{"formula": "bare Al(111) surface", "case": "gain peak (mostly the C-O stretch of CO bonded to Mo; the lower in wavenumber of 2 such) in the infrared difference spectrum (after less before, reacting groups only, field normal to the surface, 20 cm-1 line width) of the step Mo(CO)6 → Mo(CO)5* + CO*, slab model with a cell area of 1.1 nm²", "xc": "r²SCAN+rVV10", "remark": "not checked against measurements; the product may have lower forms", "IR intensity gained per cell (single-line equivalent at equal height) [km/mol]": 57}
{"formula": "wurtzite InN", "sg": "P63mc", "case": "La on In's site, neutral, 1e20 defects/cm³", "xc": "PBEsol (partly with r²SCAN force constants) + T-matrix and Boltzmann transport", "remark": "the same calculation in r2SCAN missed its lab check; the host's gap nearly or wholly closes in this functional", "κL (⊥ c, 300 K) [W m-1 K-1]": 64.4, "c-axis lattice thermal conductivity κL at 300 K [W m-1 K-1]": 65.3}
{"formula": "β-Si3N4(0001) with 6.0 NH2 and 6.0 NH per nm²", "case": "band of the N-C stretch of CH2 bonded to C and N (mixed with the N-C stretch of CH3 bonded to N; the higher in wavenumber of 2 such; one mode per cell) at the reacting site before the step N-Hf(NH2)(NEtMe)2* + NH3 → N-Hf(NH2)2(NEtMe)* + HNEtMe (earlier: Hf(NEtMe)4 binds at N-H and loses NEtMe as HNEtMe, then NH3 replaces the grafted group's NEtMe with NH2, releasing HNEtMe), 1.5 nm² cell", "xc": "rev-vdW-DF2", "d_avg of the bonds involved in the stretching mode [Å]": 1.458}
{"formula": "the gas-phase dissociative ionization e⁻ + Hf(NMe2)3(OMe) → Hf(NMe2)2(OMe) + NMe2⁺ (rearranged) + 2 e⁻", "xc": "PBE0-D3(BJ)//ωB97X-D3(BJ)", "remark": "not checked against measurements", "thermochemical threshold Eth(0 K) [eV]": 9.79}
{"formula": "bare TiC(100)", "case": "ordered monolayer of the thiol C18H38S (R-SH → RS* + ½ H2, R = octadecyl)", "xc": "BEEF-vdW on rev-vdW-DF2 geometries", "remark": "this kind of calculation missed its lab check", "SAM packing density with the lowest energy per adsorbate (3.57 vs 4.29 vs 5.36) [molecules/nm²]": 3.57}
{"formula": "the aqueous conversion of [CeF3(OH)(H2O)2]⁻ (roughly octahedral, doublet) to [CeF3(OH)(H2O)]⁻ (trigonal bipyramidal, doublet)", "case": "balanced by liquid water", "xc": "LC-ωPBE-D3(BJ)/SMD//B3LYP-D4 with no outer waters", "remark": "not checked against measurements", "standard Gibbs energy change at 25 °C [kJ mol⁻¹]": -7.5}
{"formula": "rutile SnO2", "sg": "P4_2/mnm", "case": "substitutional Ga impurity at the Sn site (GaSn), spin magnetic moments of 2 and 1 μB in charge states +1 and 0, respectively, metastable in charge state 0", "xc": "DD-r²SCAN", "remark": "from an extrapolated curve; such barriers missed their lab check, and real ones can be far lower", "classical activation energy for electron capture at charge +1, from the CC diagram [eV]": 0.40, "Marcus barrier for electron capture in charge state +1 [eV]": 0.43, "classical activation energy for hole capture at charge 0, from the CC diagram [eV]": 0.01, "non-radiative hole-capture barrier by Marcus theory, starting from charge state 0 [eV]": 0.02}
{"formula": "wurtzite AlN containing 33.3 at.% yttrium relative to total cations", "case": "(0001) film, +2% biaxial strain, Al32Y16N48 SQS cell, homogeneous polarization switching via the h-BN-like structure", "xc": "LDA", "remark": "the same calculation in r2SCAN+rVV10 missed its lab check; real films switch at far lower fields", "theoretical intrinsic coercivity from the steepest slope of the polarization-reversal path, forward [MV/cm]": 20.5, "intrinsic Ec from the steepest slope of the path (backward) [MV/cm]": 20.6}
{"formula": "2H-AlN", "case": "B-C pair (BAl–CN), charge +2, spin 1/2, about Cs symmetry, nucleus: C with 1 N at 1.53 Å, 1 B at 1.54 Å and 2 Al at 2.33 Å, part of the defect and with the most spin", "xc": "HSE06", "smallest-magnitude principal value of the ¹³C hyperfine tensor [MHz]": 9.46, "intermediate-magnitude principal value of the ¹³C hyperfine tensor [MHz]": 11.6, "largest-magnitude principal value of the ¹³C hyperfine tensor [MHz]": 189, "core spin-polarisation contribution to the ¹³C Fermi contact term [MHz]": -68.7}
{"formula": "a-In–Ga–Zn–O with cation ratio In:Ga:Zn = 1:2:1", "case": "O atom (bonded to 1 In, 1 Ga and 1 Zn at 1.86 to 2.14 Å), defect-free, melt-quenched sample 5", "xc": "r²SCAN with semicore states", "remark": "such values missed their lab check; a learned potential made the glass", "¹⁷O C_Q [MHz]": 2.69}
{"formula": "gas-phase oxidative addition IrCp + CH4 → IrH(CH3)Cp", "xc": "CCSD(T)//ωB97X-D3(BJ)", "remark": "the same calculation in ωB97M-V missed its lab check on transition metals' reaction enthalpies; strong spin-orbit coupling is left out", "H(products) − H(reactants) at 298 K [kJ mol⁻¹]": -229.4}
{"formula": "antipolar orthorhombic (Pbca) HfO2 with Ti on 12.5% of the cation sites", "case": "clamped to the polar phase's (111) plane at 0% biaxial strain, in its own lowest orientation, one quasi-random Hf28Ti4O64 cell", "xc": "r2SCAN", "remark": "not checked against measurements", "shortest cell edge in the pseudocubic setting [Å]": 4.974, "intermediate pseudocubic lattice parameter [Å]": 5.034, "longest pseudocubic axis [Å]": 5.214}